Calculations on triclinic InGa2B2N5 (P1) with MS0 (remark: doubtful: it includes the strain energy of another functional's geometry) yield an energy of mixing from InGa4N5 and InB4N5 in the Cm structure of 99.84 meV/atom.